Simulation summary

SiO$_{2}$ in non-crystalline form, one NO molecule; PBE0-D3(BJ) on r2SCAN+rVV10 geometries (remark: not checked against measurements; a learned potential made the glass; the search can miss sites where the gas takes an electron or reacts); solution energy at the lowest site (from the free gas, negative if bound, median over 5 cells) -0.26 eV